First-principles data

the study of adsorption in BEEF-vdW (on RPBE's structures) predicts that a TaBeB(10-11) slab in P-6m2 has a spread of the adsorption energy of H over BEEF-vdW's ensemble of 0.08 eV, a spread of the adsorption energy of CO over BEEF-vdW's ensemble of 0.27 eV and a spread of the adsorption energy of H less that of CO over BEEF-vdW's ensemble of 0.26 eV.
the study of adsorption in BEEF-vdW (on RPBE's structures) predicts that the (001) surface of Rh3Bi2S2 in C2/m has a spread of the adsorption energy of H over BEEF-vdW's ensemble of 0.12 eV, a spread of the adsorption energy of OOH over BEEF-vdW's ensemble of 0.34 eV and a spread of the adsorption energy of H less that of OOH over BEEF-vdW's ensemble of 0.29 eV.
the study of adsorption in BEEF-vdW (on RPBE's structures) gives a tetragonal BaNi2As2(103) slab in I4/mmm a spread of the adsorption energy of H over BEEF-vdW's ensemble of 0.08 eV, a spread of the adsorption energy of S over BEEF-vdW's ensemble of 0.16 eV and a spread of the adsorption energy of H less that of S over BEEF-vdW's ensemble of 0.18 eV.
the study of adsorption in BEEF-vdW (on RPBE's structures) gives the (100) surface of testibiopalladite (PdSbTe) a spread of the adsorption energy of H over BEEF-vdW's ensemble of 0.12 eV, a spread of the adsorption energy of S over BEEF-vdW's ensemble of 0.12 eV and a spread of the adsorption energy of H less that of S over BEEF-vdW's ensemble of 0.11 eV.
the study of adsorption in BEEF-vdW (on RPBE's structures) gives a Nb3Al2C(110) slab in P4132 a spread of the adsorption energy of H over BEEF-vdW's ensemble of 0.09 eV, a spread of the adsorption energy of N over BEEF-vdW's ensemble of 0.26 eV and a spread of the adsorption energy of H less that of N over BEEF-vdW's ensemble of 0.28 eV.
the study of adsorption in BEEF-vdW (on RPBE's structures) predicts that a β1-trinickel silicide(111) slab has a spread of the adsorption energy of H over BEEF-vdW's ensemble of 0.09 eV, a spread of the adsorption energy of S over BEEF-vdW's ensemble of 0.18 eV and a spread of the adsorption energy of H less that of S over BEEF-vdW's ensemble of 0.11 eV.
the study of adsorption in BEEF-vdW (on RPBE's structures) predicts that a Sc2AuZn(100) slab in P4/mmm has a spread of the adsorption energy of H over BEEF-vdW's ensemble of 0.08 eV, a spread of the adsorption energy of CO over BEEF-vdW's ensemble of 0.26 eV and a spread of the adsorption energy of H less that of CO over BEEF-vdW's ensemble of 0.20 eV.
the study of adsorption in BEEF-vdW (on RPBE's structures) predicts that the (001) surface of ε-Cu3Sn in Pmmn has a spread of the adsorption energy of H over BEEF-vdW's ensemble of 0.12 eV.
the study of adsorption in BEEF-vdW (on RPBE's structures) gives a LiPd(10-11) slab in P-6m2 a spread of the adsorption energy of H over BEEF-vdW's ensemble of 0.09 eV, a spread of the adsorption energy of S over BEEF-vdW's ensemble of 0.17 eV and a spread of the adsorption energy of H less that of S over BEEF-vdW's ensemble of 0.14 eV.
the study of adsorption in BEEF-vdW (on RPBE's structures) predicts that a CaNi4O8(0001) slab in R-3m has a spread of the adsorption energy of H over BEEF-vdW's ensemble of 0.22 eV.
the study of adsorption in BEEF-vdW (on RPBE's structures) predicts that a Pd5Bi2(20-1) slab in C2/m (slab: large) has a spread of the adsorption energy of H over BEEF-vdW's ensemble of 0.11 eV, a spread of the adsorption energy of O over BEEF-vdW's ensemble of 0.24 eV and a spread of the adsorption energy of H less that of O over BEEF-vdW's ensemble of 0.25 eV.
the study of adsorption in BEEF-vdW (on RPBE's structures) predicts that a HfTeSe(0001) slab in P3m1 has a spread of the adsorption energy of H over BEEF-vdW's ensemble of 0.09 eV.
the study of adsorption in BEEF-vdW (on RPBE's structures) predicts that a BaAgZn(10-12) slab in P63/mmc (slab: large) has a spread of the adsorption energy of H over BEEF-vdW's ensemble of 0.08 eV, a spread of the adsorption energy of CO over BEEF-vdW's ensemble of 0.18 eV and a spread of the adsorption energy of H less that of CO over BEEF-vdW's ensemble of 0.11 eV.
the study of adsorption in BEEF-vdW (on RPBE's structures) predicts that a Ru5Ir3(001) slab in Pmm2 has a spread of the adsorption energy of H over BEEF-vdW's ensemble of 0.07 eV, a spread of the adsorption energy of S over BEEF-vdW's ensemble of 0.28 eV and a spread of the adsorption energy of H less that of S over BEEF-vdW's ensemble of 0.27 eV.
the study of adsorption in BEEF-vdW (on RPBE's structures) predicts that the (101) surface of CaMgSi in Pnma has a spread of the adsorption energy of H over BEEF-vdW's ensemble of 0.17 eV, a spread of the adsorption energy of CO over BEEF-vdW's ensemble of 0.30 eV and a spread of the adsorption energy of H less that of CO over BEEF-vdW's ensemble of 0.24 eV.
the study of adsorption in BEEF-vdW (on RPBE's structures) predicts that a hollandite KCr4O8(100) slab has a spread of the adsorption energy of H over BEEF-vdW's ensemble of 0.23 eV, a spread of the adsorption energy of O over BEEF-vdW's ensemble of 0.42 eV and a spread of the adsorption energy of H less that of O over BEEF-vdW's ensemble of 0.63 eV.
the study of adsorption in BEEF-vdW (on RPBE's structures) predicts that a ThW2SiC(112) slab in Cmcm has a spread of the adsorption energy of H over BEEF-vdW's ensemble of 0.10 eV.
the study of adsorption in BEEF-vdW (on RPBE's structures) gives a Hf5Si3N(11-22) slab in P63/mcm a spread of the adsorption energy of H over BEEF-vdW's ensemble of 0.07 eV.
the study of adsorption in BEEF-vdW (on RPBE's structures) gives a Hf2TaSi2(001) slab in P4/mbm (slab: large) a spread of the adsorption energy of H over BEEF-vdW's ensemble of 0.08 eV.
the study of adsorption in BEEF-vdW (on RPBE's structures) predicts that a ScZr3O(100) slab in Pm-3m has a spread of the adsorption energy of H over BEEF-vdW's ensemble of 0.11 eV.
the study of adsorption in BEEF-vdW (on RPBE's structures) predicts that the (110) surface of Co2TiSi in Fm-3m has a spread of the adsorption energy of H over BEEF-vdW's ensemble of 0.06 eV, a spread of the adsorption energy of S over BEEF-vdW's ensemble of 0.17 eV and a spread of the adsorption energy of H less that of S over BEEF-vdW's ensemble of 0.16 eV.
the study of adsorption in BEEF-vdW (on RPBE's structures) gives a NbNi4(121) slab in I4/m (slab: large) a spread of the adsorption energy of H over BEEF-vdW's ensemble of 0.07 eV, a spread of the adsorption energy of S over BEEF-vdW's ensemble of 0.20 eV and a spread of the adsorption energy of H less that of S over BEEF-vdW's ensemble of 0.16 eV.
the study of adsorption in BEEF-vdW (on RPBE's structures) predicts that a TiVSiC(10-10) slab in P-3m1 has a spread of the adsorption energy of H over BEEF-vdW's ensemble of 0.18 eV, a spread of the adsorption energy of OH over BEEF-vdW's ensemble of 0.24 eV and a spread of the adsorption energy of H less that of OH over BEEF-vdW's ensemble of 0.13 eV.
the study of adsorption in BEEF-vdW (on RPBE's structures) gives a MgNiSi2(11-2) slab in P21/m a spread of the adsorption energy of H over BEEF-vdW's ensemble of 0.11 eV.
the study of adsorption in BEEF-vdW (on RPBE's structures) predicts that the (102) surface of SnGe2Si in I-42d has a spread of the adsorption energy of H over BEEF-vdW's ensemble of 0.09 eV.
the study of adsorption in BEEF-vdW (on RPBE's structures) predicts that the (20-21) surface of CoNiSb2 in P-3m1 has a spread of the adsorption energy of H over BEEF-vdW's ensemble of 0.10 eV, a spread of the adsorption energy of O over BEEF-vdW's ensemble of 0.34 eV and a spread of the adsorption energy of H less that of O over BEEF-vdW's ensemble of 0.30 eV.
the study of adsorption in BEEF-vdW (on RPBE's structures) predicts that a Ti2Be2Ga(001) slab in Cmmm (slab: large) has a spread of the adsorption energy of H over BEEF-vdW's ensemble of 0.10 eV.
the study of adsorption in BEEF-vdW (on RPBE's structures) gives a NbNiB(010) slab in Cmcm a spread of the adsorption energy of H over BEEF-vdW's ensemble of 0.06 eV, a spread of the adsorption energy of CO over BEEF-vdW's ensemble of 0.21 eV and a spread of the adsorption energy of H less that of CO over BEEF-vdW's ensemble of 0.16 eV.
the study of adsorption in BEEF-vdW (on RPBE's structures) gives a V2Mn3Ga(010) slab in Cmmm a spread of the adsorption energy of H over BEEF-vdW's ensemble of 0.07 eV, a spread of the adsorption energy of N over BEEF-vdW's ensemble of 0.40 eV and a spread of the adsorption energy of H less that of N over BEEF-vdW's ensemble of 0.36 eV.
the study of adsorption in BEEF-vdW (on RPBE's structures) predicts that the (10-11) surface of AlB2 (aluminum diboride) in P6/mmm (slab: large) has a spread of the adsorption energy of H over BEEF-vdW's ensemble of 0.13 eV.
the study of adsorption in BEEF-vdW (on RPBE's structures) gives a TiAsTe(011) slab in Immm a spread of the adsorption energy of H over BEEF-vdW's ensemble of 0.18 eV, a spread of the adsorption energy of S over BEEF-vdW's ensemble of 0.16 eV and a spread of the adsorption energy of H less that of S over BEEF-vdW's ensemble of 0.32 eV.
the study of adsorption in BEEF-vdW (on RPBE's structures) predicts that the (111) surface of HfZn3 in Pm-3m (slab: large) has a spread of the adsorption energy of H over BEEF-vdW's ensemble of 0.06 eV, a spread of the adsorption energy of N over BEEF-vdW's ensemble of 0.44 eV and a spread of the adsorption energy of H less that of N over BEEF-vdW's ensemble of 0.41 eV.